α-aluminum oxide, point defect Ta_i, charge -1, spin 1, about C1 symmetry, nucleus: Al with 4 O at 1.81 to 1.91 Å, 2.34 Å from the atom with the most spin; DD-PBE0 on HSE06 geometries (remark: this charge is never the stable one; the ground state is unsure); ²⁷Al quadrupolar coupling constant -16.6 MHz; N↑ − N↓ in the atom's Voronoi cell 0.048 electrons
wurtzite aluminum nitride, point defect Sb_N, charge +1, spin 1/2, about C3v symmetry, nucleus: Al with 3 N at 1.86 to 1.87 Å and 1 Sb at 2.39 Å, 2.39 Å from the atom with the most spin, mean of 3 alike; DD-PBE0 on HSE06 geometries; ²⁷Al quadrupolar coupling constant 6.97 MHz; N↑ − N↓ in the atom's Voronoi cell 0.018 electrons